Simulation summary

- Y2ZrSb3 (I4/mmm): HSE06 density of states within about 0.4 eV of the Fermi level 0.320 states/eV per atom
- CoTi2 (Fd-3m, no. 227), substitutional bismuth on the titanium site (6-fold site), 1-in-16 replacement: LDA density of states within about 0.4 eV of the Fermi level 1.172 states/eV per atom
- Co21Mn2B6 (Fm-3m, no. 225): r²SCAN+rVV10 density of states within about 0.4 eV of the Fermi level 0.929 states/eV per atom, spin polarisation near the Fermi level -53.58 %, largest spin moment on one atom 3.542 μB
- VNi2Si3 (P-4m2), neutral Si vacancy (site 3 of 3), 24-atom cell: PBEsol density of states within about 0.4 eV of the Fermi level 0.629 states/eV per atom, spin polarisation near the Fermi level 4.00 %, net spin moment of the cell 0.790 μB, largest spin moment on one atom 0.351 μB
- MnTe4 (P4/mcc): PBEsol (remark: not the ground state) density of states within about 0.4 eV of the Fermi level 0.622 states/eV per atom, spin polarisation near the Fermi level 40.72 %, elastic constant C11 78.73 GPa, elastic constant C12 26.33 GPa, elastic constant C13 11.39 GPa, elastic constant C33 49.43 GPa
- Hf2Y4As3P3 (Cm, no. 8): BEEF-vdW density of states within about 0.4 eV of the Fermi level 0.277 states/eV per atom, energy of mixing from Y2HfP3 and Y2HfAs3 in the P-3m1 structure 9.508 meV/atom
- Ge4Si9C (Cm, no. 8), neutral silicon-on-germanium antisite defect (next to 4 Si), 28 atoms per supercell: GFN1-xTB (tight binding) density of states within about 0.4 eV of the Fermi level 0.087 states/eV per atom
- CoIr2Sc3 (Cmmm, no. 65): HSE06 density of states within about 0.4 eV of the Fermi level 0.212 states/eV per atom, spin polarisation near the Fermi level 17.09 %, largest spin moment on one atom 1.515 μB
- TiMo2NbS8 (Imm2): LDA density of states within about 0.4 eV of the Fermi level 0.345 states/eV per atom, largest spin moment on one atom 0.000 μB
- RuCr3V4 (Pmmm, no. 47): OFR2 density of states within about 0.4 eV of the Fermi level 0.686 states/eV per atom
- Pt3V2Se5Te5 (P1, no. 1), neutral platinum vacancy (site 1 of 3), 30 atoms per supercell: r²SCAN+D3(BJ) density of states within about 0.4 eV of the Fermi level 0.343 states/eV per atom, spin polarisation near the Fermi level 30.94 %, net spin moment of the cell 3.236 μB, largest spin moment on one atom 1.354 μB
- Nb2TiPtS8 (P3m1, no. 156), substitutional tungsten on the niobium site (site 2 of 2), 1-in-8 replacement: HSE06+D3(BJ) density of states within about 0.4 eV of the Fermi level 0.266 states/eV per atom
- WNb2TaS8 (P-6m2, no. 187), neutral sulfur vacancy (site 3 of 4), 48 atoms per supercell: optB88-vdW density of states within about 0.4 eV of the Fermi level 0.454 states/eV per atom
- Zn3AuSr2 (Fmmm, no. 69): HSE06 density of states within about 0.4 eV of the Fermi level 0.527 states/eV per atom
- Ta2V3Mo (R-3m): LDA (remark: doubtful: the average over energy may be far from the value at the Fermi level itself, and can even change the other way) density of states within about 0.4 eV of the Fermi level 0.777 states/eV per atom
- Hf2CoCu3Al2 (P3m1), neutral Al interstitial, 32-atom cell: PBEsol density of states within about 0.4 eV of the Fermi level 0.448 states/eV per atom
- Hf4CaS8 (R-3m, no. 166), neutral hafnium vacancy (site 2 of 2), 26 atoms per supercell: MS-B86bl density of states within about 0.4 eV of the Fermi level 0.356 states/eV per atom
- NbMo3SSe7 (P3m1), Sb substituting for S, 1 in 4: LDA density of states within about 0.4 eV of the Fermi level 0.306 states/eV per atom
- Al2NiRu2Ti (P4mm, no. 99), substitutional hafnium on the titanium site, 1-in-4 replacement: HISS density of states within about 0.4 eV of the Fermi level 0.236 states/eV per atom
- Co2Rh (Fd-3m, no. 227), neutral rhodium vacancy, 24 atoms per supercell: optPBE-vdW density of states within about 0.4 eV of the Fermi level 1.216 states/eV per atom, spin polarisation near the Fermi level -62.22 %, net spin moment of the cell 35.05 μB, largest spin moment on one atom 1.823 μB
- Zr2Hf3Se6Te4 (P3m1, no. 156): HSE06+D3(BJ) density of states within about 0.4 eV of the Fermi level 0.157 states/eV per atom
- LaBaSi2 (P21/m, no. 11), substitutional strontium on the barium site, 1-in-8 replacement: r²SCAN density of states within about 0.4 eV of the Fermi level 0.643 states/eV per atom
- Fe2LaPN (Cmcm, no. 63), substitutional selenium on the phosphorus site, 1-in-6 replacement: HISS (remark: doubtful: it relaxed to a cell whose proportions differ from the given one's by over 8%) density of states within about 0.4 eV of the Fermi level 0.109 states/eV per atom, spin polarisation near the Fermi level -84.49 %, net spin moment of the cell 40.99 μB, largest spin moment on one atom 3.248 μB
- GaIr3Y2 (P63/mmc, no. 194), neutral yttrium-on-iridium antisite defect, 36 atoms per supercell: r²SCAN density of states within about 0.4 eV of the Fermi level 0.589 states/eV per atom
- SnZn3Au4Ca2 (P-4m2, no. 115): r²SCAN density of states within about 0.4 eV of the Fermi level 0.364 states/eV per atom
- Hf3Ti3Ge2Si (P31m), neutral Ge-on-Ti antisite, 27-atom cell: r²SCAN+SOC density of states within about 0.4 eV of the Fermi level 0.534 states/eV per atom
- MoY3C3 (Cmcm, no. 63), neutral yttrium vacancy (site 2 of 2), 28 atoms per supercell: HSE06 density of states within about 0.4 eV of the Fermi level 0.188 states/eV per atom
- ZrPd6Ga (P4/mmm), neutral Pd-on-Ga antisite, 32-atom cell: HSE06 density of states within about 0.4 eV of the Fermi level 0.343 states/eV per atom
- Rh6Mg2C (Fm-3m, no. 225), substitutional germanium on the carbon site, 1-in-4 replacement: PBEsol density of states within about 0.4 eV of the Fermi level 0.853 states/eV per atom
- NiPtMo6 (P4/mmm, no. 123): PBEsol density of states within about 0.4 eV of the Fermi level 0.875 states/eV per atom
- neptunium diarsenide (P4/nmm, no. 129): r²SCAN density of states within about 0.4 eV of the Fermi level 0.678 states/eV per atom, spin polarisation near the Fermi level 47.41 %, largest spin moment on one atom 3.084 μB [experiment: ordered moment 1.45 μB (ZrSiS type, for Np)]
- W2Nb2S7Se (P1, no. 1), substitutional iodine on the sulfur site (site 6 of 7), 1-in-28 replacement: rVV10 density of states within about 0.4 eV of the Fermi level 0.481 states/eV per atom